DFT results

| Compound | Symmetry | Case | Theory | Substitution energy E_sub [eV] |
|---|---|---|---|---|
| theta-manganese mononitride | #139 | In substituting for Mn (InMn), 1 of 16 replaced | PBEsol | 2.88 |
| Al5BN3As3 | P3m1 | Si substituting for As (site 3 of 3), 1 in 12 | PBEsol | 0.79 |